First-principles data

Compound; Theory; Result
H3C–Si–CH2–Si(O)–H surface dimer under +1.5% strain; DFT (PBE); combined strain and steric hindrance energy 1.33 eV per dimer
surface of H-terminated Si(O)(O)–CH2–Si dimers; DFT (PBE); "combined strain and steric hindrance energy 0.67 eV per dimer; ionisation energy 4.07 eV"
silicon dimer functionalized with H3C– (left) and –OH (right) at a strain of −2%; DFT (PBE); "combined strain and steric hindrance energy 0.11 eV per dimer; ionisation energy 3.82 eV"
H2N-Si(CH2)-Si-Cl dimer structure (ε = +1.5%); DFT (PBE); "combined strain and steric hindrance energy 1.05 eV per dimer; ionisation energy 4.25 eV"
H–Si–O–Si–F dimers at +0.5% strain; DFT (PBE); "combined strain and steric hindrance energy 0.00 eV per dimer; ionisation energy 5.58 eV"
F–Si–NH–Si–OCH3 dimers; DFT (PBE); "combined strain and steric hindrance energy 0.05 eV per dimer; ionisation energy 4.18 eV"
H3C–Si(NH)–CH2–Si–OCH3 dimer under +1.5% strain; DFT (PBE); "combined strain and steric hindrance energy 1.70 eV per dimer; ionisation energy 3.25 eV"
HS–Si–O–Si(O)–NH2 surface dimer under +0.5% strain; DFT (PBE); combined strain and steric hindrance energy 0.45 eV per dimer
H3C–Si(μ-NH)Si–CCH dimer structure strained by +1.5%; DFT (PBE); "combined strain and steric hindrance energy 0.64 eV per dimer; ionisation energy 3.38 eV"
H2N–Si(O)–NH–Si–NH2 dimer under −1% strain; DFT (PBE); "combined strain and steric hindrance energy 0.61 eV per dimer; ionisation energy 3.52 eV"
dimerized HO–Si(O)(O)–Si–CCH surface strained by +1%; DFT (PBE); "combined strain and steric hindrance energy 0.50 eV per dimer; ionisation energy 4.28 eV"
H–Si(NH)(O)–O–Si–OH dimer under +2% strain; DFT (PBE); combined strain and steric hindrance energy 0.43 eV per dimer
HO–Si(NH)(O)–CH2–Si–PH2 dimer under +2% strain; DFT (PBE); "combined strain and steric hindrance energy 1.39 eV per dimer; ionisation energy 4.23 eV"
Si–Si dimer bearing HS– on the left atom and –OCH3 on the right; DFT (PBE); "combined strain and steric hindrance energy 0.07 eV per dimer; ionisation energy 4.28 eV"
F–Si–NH–Si–Cl surface dimer; DFT (PBE); "combined strain and steric hindrance energy 0.22 eV per dimer; ionisation energy 5.27 eV"
Br–Si(μ-O)Si–CN surface dimer (strain ε = +0.5%); DFT (PBE); "combined strain and steric hindrance energy 0.61 eV per dimer; ionisation energy 7.08 eV"
HO–Si–O–Si(O)(O)–NH2 surface dimer under +0.5% strain; DFT (PBE); "combined strain and steric hindrance energy -0.15 eV per dimer; ionisation energy 3.89 eV"
silicon dimer functionalized with H2N– (left) and –CH3 (right) at a strain of +0.5%; DFT (PBE); "combined strain and steric hindrance energy 0.19 eV per dimer; ionisation energy 3.71 eV"
H3CO–Si(O)–Si–OH dimers; DFT (PBE); combined strain and steric hindrance energy 0.86 eV per dimer
NC–Si(O)–NH–Si–Br dimers at +1% strain; DFT (PBE); "combined strain and steric hindrance energy 0.99 eV per dimer; ionisation energy 6.44 eV"
HO–Si–Si(O)–Cl dimers; DFT (PBE); combined strain and steric hindrance energy 0.98 eV per dimer
Si–Si(O)(O) dimer functionalized with H2P– on the left and –OH on the right; DFT (PBE); "combined strain and steric hindrance energy 0.46 eV per dimer; ionisation energy 4.75 eV"
F–Si(O)(O)–O–Si(O)–CH3 dimers at +1% strain; DFT (PBE); "combined strain and steric hindrance energy 0.87 eV per dimer; ionisation energy 4.82 eV"
H–Si–O–Si(O)(O)–OCH3 surface dimer (ε = +2%); DFT (PBE); "combined strain and steric hindrance energy 0.17 eV per dimer; ionisation energy 4.06 eV"
F–Si(O)(O)–Si–H dimer at a strain of +1%; DFT (PBE); "combined strain and steric hindrance energy 0.65 eV per dimer; ionisation energy 5.52 eV"
HO–Si(NH)(O)–O–Si–SH dimers at +0.5% strain; DFT (PBE); combined strain and steric hindrance energy 0.88 eV per dimer
Si–O–Si dimer capped by NC– on the left and –OH on the right under −1% applied strain; DFT (PBE); "combined strain and steric hindrance energy 0.11 eV per dimer; ionisation energy 6.55 eV"
H2N–Si–O–Si(CH2)–NH2 surface dimer under +2% strain; DFT (PBE); "combined strain and steric hindrance energy 0.92 eV per dimer; ionisation energy 3.34 eV"
H2N–Si(NH)–CH2–Si–OH dimer under +1.5% strain; DFT (PBE); combined strain and steric hindrance energy 1.01 eV per dimer
Si dimer terminated by Cl on the left atom and Br on the right at a strain of +1.5%; DFT (PBE); "combined strain and steric hindrance energy 0.08 eV per dimer; ionisation energy 5.48 eV"
Si–Si(O) dimer bearing H3CO– (left) and –CH3 (right) groups and subjected to +1% strain; DFT (PBE); "combined strain and steric hindrance energy 1.14 eV per dimer; ionisation energy 4.12 eV"
Si–Si(O)(O) dimer terminated by H3C– (left) and –F (right) at a strain of −0.5%; DFT (PBE); "combined strain and steric hindrance energy 0.75 eV per dimer; ionisation energy 4.84 eV"